DFT results

Calculations on the (110) surface of Pb3SnSe4 (P4/mmm) (12.1 Å film) with HISS (remark: doubtful: it includes the strain energy of another functional's geometry) yield a surface energy γ of 0.13 J/m2.

With DFT-PBEsol, we obtain for InNbHfC(11-20) (P-3m1) (film thickness 4.8 Å) a surface energy γ of 2.37 J/m2.

Calculations on the (001) facet of CrP4 (chromium tetraphosphide) (C2/c) (film thickness 10.6 Å) with DFT-HSE06 (remark: doubtful: it includes the strain energy of another functional's geometry) yield a surface energy γ of 0.47 J/m2.

Calculations on the (100) surface of CsHIF7 (P-1) (10.2 Å film) with HSEsol+SOC (remark: doubtful: it includes the strain energy of another functional's geometry) yield a surface energy γ of 0.14 J/m2.

Calculations on AlIn4PSb4(010) (Imm2) (film thickness 11.2 Å) with DFT-r2SCAN yield a surface energy γ of 0.48 J/m2.

With DFT-PBEsol, we obtain for GaNi2La2(100) (P4/mbm) (film thickness 10.8 Å) a surface energy γ of 1.25 J/m2.

With vdW-DF2, we obtain for IrRuBaGe2(100) (I-4m2) (film thickness 12.8 Å) (remark: doubtful: it includes the strain energy of another functional's geometry) a surface energy γ of 1.12 J/m2.

With CHGNet 0.3.0 (machine-learned potential), we obtain for CoSnMgF6(11-20) (P312) (film thickness 10.6 Å) a surface energy γ of 0.25 J/m2.

With r²SCAN+D3(BJ)-ATM, we obtain for CuIrRu(101) (P4/nmm) (film thickness 10.4 Å) a surface energy γ of 2.94 J/m2.

Calculations on Ag2SrTe2(10-11) (P-3m1) (film thickness 14.2 Å) with r²SCAN+SOC (remark: doubtful: it includes the strain energy of another functional's geometry) yield a surface energy γ of 0.22 J/m2.

Calculations on Ga2ZnPdSr(100) (I-4m2) (film thickness 4.4 Å) with DFT-PBEsol yield a surface energy γ of 0.95 J/m2.

Calculations on the (101) facet of FeSi2 (iron disilicide) (P4/mmm) (film thickness 11.9 Å) with SG4 (remark: doubtful: it includes the strain energy of another functional's geometry) yield a surface energy γ of 1.97 J/m2.

With DFT-r2SCAN, we obtain for Al2GaInP2Sb2(010) (Cm) (film thickness 8.3 Å) a surface energy γ of 0.47 J/m2.

With DFT-PBEsol, we obtain for the (10-10) surface of Sc2CoAl3 (P63/mmc) (9.1 Å film) a surface energy γ of 1.54 J/m2.

Calculations on the (010) surface of BaSr2Ga2Si2 (Immm) (12.1 Å film) with HSE12s (remark: doubtful: it includes the strain energy of another functional's geometry) yield a surface energy γ of 0.90 J/m2.

Calculations on RuZr3O(110) (Cmcm) (film thickness 9.4 Å) with DFT-PBEsol yield a surface energy γ of 2.05 J/m2.

With PET-MAD-S 1.6 (machine-learned potential), we obtain for Cd2BaLi2Ge2(10-11) (R-3m) (film thickness 11.7 Å) a surface energy γ of 0.73 J/m2.

Calculations on Cu4Ag5(010) (Fmm2) (film thickness 11.8 Å) with DFT-HSE06 (remark: doubtful: it includes the strain energy of another functional's geometry) yield a surface energy γ of 0.92 J/m2.

With DFT-PBEsol, we obtain for ZnMn2C(10-10) (P63/mmc) (film thickness 9.7 Å) a surface energy γ of 2.55 J/m2.

Calculations on the (001) surface of Sc2W2C3 (C2/m) (10.3 Å film) with DFT-HSE06 (remark: doubtful: it includes the strain energy of another functional's geometry) yield a surface energy γ of 2.42 J/m2.

With HISS, we obtain for MgBaO2(100) (P4/nmm) (film thickness 11.8 Å) (remark: doubtful: it includes the strain energy of another functional's geometry) a surface energy γ of 0.99 J/m2.

Calculations on MgCaS2(001) (Cmcm) (film thickness 8.2 Å) with rev-vdW-DF2 (remark: doubtful: it includes the strain energy of another functional's geometry) yield a surface energy γ of 0.50 J/m2.

With r²SCAN+rVV10, we obtain for Zr2N2O(100) (I4/mmm) (film thickness 12.0 Å) a surface energy γ of 1.25 J/m2.

Calculations on AgZr5(101) (P4/mmm) (film thickness 12.2 Å) with DFT-HSE06 (remark: doubtful: it includes the strain energy of another functional's geometry) yield a surface energy γ of 1.77 J/m2.

With DFT-r2SCAN, we obtain for Mo2W2V7(001) (C2/m) (film thickness 17.1 Å) a surface energy γ of 3.04 J/m2.

Calculations on RuDyAsO(100) (P4/nmm) (film thickness 4.0 Å) with DFT-PBEsol yield a surface energy γ of 1.49 J/m2.

Calculations on ZrHf2Sc8(110) (P-1) (film thickness 8.6 Å) with PET-OMat-S (machine-learned potential) yield a surface energy γ of 1.34 J/m2.

Calculations on the (100) surface of AuCuSn3 (P-1) (7.7 Å film) with DFT-r2SCAN (remark: doubtful: it includes the strain energy of another functional's geometry) yield a surface energy γ of 0.48 J/m2.

With PET-OMAD-S (machine-learned potential), we obtain for Rh3Mg2Si(010) (Cmmm) (film thickness 12.7 Å) a surface energy γ of 1.86 J/m2.

Calculations on Mo3W2Ta4(10-10) (P-3m1) (film thickness 15.6 Å) with DFT-PBEsol yield a surface energy γ of 3.49 J/m2.

With DFT-r2SCAN, we obtain for InAg2Au6(100) (C2/m) (film thickness 8.7 Å) a surface energy γ of 0.99 J/m2.

Calculations on GaCuPdHf(110) (F-43m) (film thickness 8.8 Å) with DFT-r2SCAN yield a surface energy γ of 1.69 J/m2.